Computed values

Crystal	System	Functional	Remark	Result
wurtzite AlN	O–Zn defect pair (O(N)–Zn(Al)), global-minimum configuration found for each charge state	DD-r²SCAN	not checked against measurements	lowest principal value of the elastic dipole tensor for q = +1, EF = E_VBM (positive = expansive) 1.8 eV; elastic dipole P_mid (intermediate eigenvalue, positive for outward expansion of the crystal), charge +1, EF = VBM 2.7 eV; maximum eigenvalue of the elastic dipole tensor Pij for q = +1 and EF = E_VBM (positive = expansive) 7.0 eV
single Ir adatom on the fcc Ir (110) surface	ideal truncation of the bulk crystal	RPBE	not checked against measurements	formation energy, with the bulk as the reference state 0.55 eV
aqueous cleavage of the Si-O bond of Si(OSiH3)F2-OSiH3 (a cluster model of SiO2) by water (helped by acetic acid)	3 extra explicit H2O, [etchant] = 1 M, associative pathway	LC-ωPBE-D3(BJ)/SMD//B3LYP-D4	this method missed its lab check	effective activation Gibbs energy at 25 °C (maximum rise above the lowest preceding minimum, reactants included) 45.8 kJ mol⁻¹; log10 of the reaction rate per bond in 1/s from the Eyring equation at 25 °C with 1 M etchant 4.8
gas-phase reaction Ru(C2H5)Cp(CO)2 + SiF(OSiH3)3 → RuCpF(CO)2 + Si(OSiH3)3(CH2CH3)	second reactant: a molecular model of a fluoride; surface modeled: silica	PBE0-D3(BJ)//ωB97X-D3(BJ)	not checked against measurements	ΔH_rxn at 298 K 134.7 kJ mol⁻¹
Hf2Si2O5N2 in non-crystalline form	reaction Hf-N + NH3 → Hf-NH2 + H-N of one molecule with one Hf-N bond, at one 2.01 Å bond picked for a low transition state and for a low product, with the attacked Hf bonded to 4 O and 2 N, and the leaving N to 2 Si and 1 Hf at angles of 121° and 138° to the bond	rev-vdW-DF2 on r²SCAN+rVV10 geometries	not checked against measurements; a learned potential made the glass; other bonds change too; the search is unsure in glasses with a metal	energy of the pre-reaction complex relative to the gas-phase molecule and the bare glass -1.25 eV
a-Al2O3 on monolayer WSe2	Se atom (bonded to 3 W at 2.52 Å; 1.6 Å into the monolayer WSe2 from the interface) in a stack	HSE06 on HSE06+D3(BJ) geometries	one small model of the interface	IAO partial charge on Se in the ground state -0.14 e
*CH3NCH2 → *CH3NCH + *H on the Al/Rh-terminated RhAl(110) facet	-	r²SCAN+rVV10//rev-vdW-DF2	not checked against measurements	energy change of the surface reaction, each species adsorbed on its own -0.47 eV
bare TiN(100) slab	reaction [C4H9S]* + MoF6 → F* + [C4H9S]MoF5 at a full inhibitor layer of butanethiol (bound by BuSH → C4H9S* + ½ H2; 5.6 per nm²), less one molecule per cell,, supercell area 1.78 nm², p_gas = 10 Pa	transition-state theory on r²SCAN+rVV10	not checked against measurements; from a constrained structure, not a true saddle; the adsorbed precursor is ionized, so this holds only at about one per cell; the products lie above the transition state; the reference layer relaxed to a lower form; the top may be a constrained point on the way into the layer; with estimated vibrations	log₁₀ of the Arrhenius prefactor for the surface reaction starting from the adsorbed state, in s⁻¹, at 400 °C 12.2; base-10 logarithm of the unimolecular rate constant from the adsorbed state in s⁻¹ at 400 °C 10.7
organosilicate glass (SiCOH) with one methyl group to three Si (modelled as Si30C10O55H30)	reaction Si-O + H2 → Si-H + H-O of one molecule with one Si-O bond, at one 1.63 Å bond picked for a low product, with the attacked Si bonded to 3 O and 1 C, and the leaving O to 2 Si at an angle of 145° to the bond	PBE0-D3(BJ) on r²SCAN+rVV10 geometries	the same calculation in r2SCAN+rVV10 missed its lab check on reaction energies; the glass is a bond-switching model	energy of reaction from the separated gas molecule and glass, negative when energetically favored 0.58 eV
B-O bond-breaking reaction of water with the borosilicate glass model BF2-OSi(OH)3 in aqueous solution	associative mechanism, in pure water, 3 extra water molecules treated explicitly	PBE0-D3(BJ)/SMD//B3LYP-D4	this method missed its lab check; the change with temperature is unreliable	log10 k (Eyring, per bond, k in s⁻¹, 80 °C, pure water) 5.7; log10 k (Eyring, per bond, k in s⁻¹, 160 °C, pure water) 7.2
SiH2I2 adsorbed on Ru(0001) precovered with 1 ML H in fcc hollows	intact molecule, surface coverage 0.99 nm^-2	r²SCAN+rVV10	-	surface deformation energy 0.00 eV; adsorbate contribution to the deformation energy 0.00 eV; interaction energy (E_int) of the distorted fragments, adsorbate and surface -0.52 eV; dispersion component of the adsorption energy from the nonlocal correlation functional -0.41 eV; zero-point vibrational energy difference upon adsorption 0.00 eV; maximum adsorbate vibrational wavenumber (harmonic approximation) 2254 1/cm
a free-standing (011) film of 8 cation layers cut from polar orthorhombic (Pca21) Hf0.5Zr0.5O2	polar axis c, Hf and Zr in alternate planes, with 1 × (NH2⁻ added on the positive face and H⁺ added on the negative face) per 37 Å² cell	r²SCAN+rVV10	not checked against measurements	effective CN in cation plane 1, counted from the surface toward which the polarization points 5.6; effective CN in cation plane 2, counted from the surface toward which the polarization points 6.5; effective CN in cation plane 3, counted from the surface toward which the polarization points 6.8; effective CN in cation plane 4, counted from the surface toward which the polarization points 6.7; effective CN in cation plane 5, counted from the surface toward which the polarization points 6.7; effective CN in cation plane 6, counted from the surface toward which the polarization points 6.7